Formula & Space group & Method & Result \\
\hline
Mg2HgHf3Ti3Ag3 & Cmm2 & MACE-MPA-0 (machine-learned potential) & Hill shear modulus 36.92 GPa; Young's modulus (Voigt–Reuss–Hill average) 96.23 GPa; highest phonon frequency at q = 0 for the cell used in the calculation 225.4 cm-1; excess enthalpy over a mechanical mixture of P4mm MgHfTiAg and P4mm HgHfTiAg -22.57 meV per atom; Poisson's ratio from the Hill-averaged bulk and shear moduli 0.303; polycrystalline longitudinal elastic wave velocity vl 3.847 km s⁻¹ \\
HfZr3O8 & I-42m & DFT (PBEsol) & Hill shear modulus 75.81 GPa; Young's modulus (Voigt–Reuss–Hill average) 201.3 GPa; excess enthalpy over a mechanical mixture of P42/nmc HfO2 and P42/nmc ZrO2 0.652 meV per atom; Poisson's ratio from the Hill-averaged bulk and shear moduli 0.328 \\
BaSr2O3 & Immm & rigid-ion Morse (force field) & Hill shear modulus 36.21 GPa; Young's modulus (Voigt–Reuss–Hill average) 92.22 GPa; Poisson's ratio from the Hill-averaged bulk and shear moduli 0.273; polycrystalline longitudinal elastic wave velocity vl 4.609 km s⁻¹; polycrystalline transverse sound velocity 2.574 km s⁻¹; ΘD (elastic) 324.0 K \\
Ba2Ag4SnGe3 & Amm2 & PET-MAD-S 1.6 (machine-learned potential) & Hill shear modulus 29.10 GPa; Young's modulus (Voigt–Reuss–Hill average) 74.82 GPa; highest phonon frequency at q = 0 for the cell used in the calculation 217.3 cm-1; excess enthalpy over a mechanical mixture of I4/mmm BaAg2Sn2 and I4/mmm BaAg2Ge2 4.821 meV per atom; Poisson's ratio from the Hill-averaged bulk and shear moduli 0.285; polycrystalline longitudinal elastic wave velocity vl 3.658 km s⁻¹ \\